{"formula": "HF adsorbed on Ru/Si-terminated CsCl-type RuSi(110)", "xc": "rev-vdW-DF2", "remark": "this method missed its lab check on binding energies", "harmonic Gibbs free energy of adsorption at 10 Pa and 200 °C [eV]": 0.70, "harmonic Gibbs free energy of adsorption at 10 Pa and 300 °C [eV]": 0.88, "harmonic Gibbs free energy of adsorption at 10 Pa and 400 °C [eV]": 1.05}
{"formula": "O2/HfSi(210) adsorption system (Si-terminated surface, crystal axes chosen so that b < c < a)", "xc": "optB88-vdW//rev-vdW-DF2", "remark": "the same calculation in rev-vdW-DF2 missed its lab check on binding energies; some starts fell apart, so it may be short-lived", "harmonic Gibbs free energy of adsorption at 10 Pa and 200 °C [eV]": -1.79, "harmonic Gibbs free energy of adsorption at 10 Pa and 300 °C [eV]": -1.55, "harmonic Gibbs free energy of adsorption at 10 Pa and 400 °C [eV]": -1.32}
{"formula": "atomic F adsorbed on Si/Ti-terminated C54-TiSi2(131) (axes a < b < c)", "xc": "RPBE//rev-vdW-DF2", "remark": "the same calculation in rev-vdW-DF2 missed its lab check on binding energies", "harmonic Gibbs free energy of adsorption at 10 Pa and 200 °C [eV]": -4.46, "harmonic Gibbs free energy of adsorption at 10 Pa and 300 °C [eV]": -4.26, "harmonic Gibbs free energy of adsorption at 10 Pa and 400 °C [eV]": -4.05}
{"formula": "Al/Rh-terminated RhAl(110) surface with adsorbed Al(CH3CH(CH2)CH3)2F", "xc": "rev-vdW-DF2", "remark": "this method missed its lab check on binding energies", "harmonic Gibbs free energy of adsorption at 10 Pa and 200 °C [eV]": -0.65, "harmonic Gibbs free energy of adsorption at 10 Pa and 300 °C [eV]": -0.34, "harmonic Gibbs free energy of adsorption at 10 Pa and 400 °C [eV]": -0.03}
{"formula": "CH3CHNCH3 adsorbed on Al-terminated RuAl(100)", "xc": "rev-vdW-DF2", "remark": "this method missed its lab check on binding energies", "harmonic Gibbs free energy of adsorption at 10 Pa and 200 °C [eV]": -0.06, "harmonic Gibbs free energy of adsorption at 10 Pa and 300 °C [eV]": 0.22, "harmonic Gibbs free energy of adsorption at 10 Pa and 400 °C [eV]": 0.50}
{"formula": "Si2H6 adsorbed on Mo(321)", "xc": "r2SCAN+rVV10//rev-vdW-DF2", "remark": "the same calculation in rev-vdW-DF2 missed its lab check on binding energies; some starts fell apart, so it may be short-lived", "harmonic Gibbs free energy of adsorption at 10 Pa and 200 °C [eV]": -2.00, "harmonic Gibbs free energy of adsorption at 10 Pa and 300 °C [eV]": -1.75, "harmonic Gibbs free energy of adsorption at 10 Pa and 400 °C [eV]": -1.50}
{"formula": "(CH3)3CNH2/TiN(100) with mixed N/Ti termination", "xc": "r2SCAN+rVV10//rev-vdW-DF2", "remark": "the same calculation in rev-vdW-DF2 missed its lab check on binding energies", "harmonic Gibbs free energy of adsorption at 10 Pa and 200 °C [eV]": 0.11, "harmonic Gibbs free energy of adsorption at 10 Pa and 300 °C [eV]": 0.37, "harmonic Gibbs free energy of adsorption at 10 Pa and 400 °C [eV]": 0.62}
{"formula": "Si3H8* on the Si-terminated RhSi(011) surface (MnP structure type, axes b < a < c)", "xc": "optB88-vdW//rev-vdW-DF2", "remark": "the same calculation in rev-vdW-DF2 missed its lab check on binding energies; some starts fell apart, so it may be short-lived", "harmonic Gibbs free energy of adsorption at 10 Pa and 200 °C [eV]": 0.53, "harmonic Gibbs free energy of adsorption at 10 Pa and 300 °C [eV]": 0.84, "harmonic Gibbs free energy of adsorption at 10 Pa and 400 °C [eV]": 1.15}